Computed values

Within r²SCAN+rVV10, the point defect Cu_{i} in Hg5In2Te8 (I-4m2, No. 119) is found to have a ΔV on adding one Cu atom of 25.3 Å^3 and a total magnetic moment of the cell with one extra Cu atom relative to the pristine cell of 0.00 μB. Be4Se3S (P3m1, No. 156) was studied in HSE06, where its E_f equals -0.98 eV/atom.